Calculated properties

formula & space group & system & functional & result \\
\hline
Al$_2$Au$_3$La & #191 & - & HSE12s & lowest optical phonon at the zone centre (negative if imaginary) 15.91 cm⁻¹ \\
SnAg$_2$S$_2$Te & #36 & +1.5% uniaxial deformation along [100] & AM05 & volume 26.8 Å³ per atom \\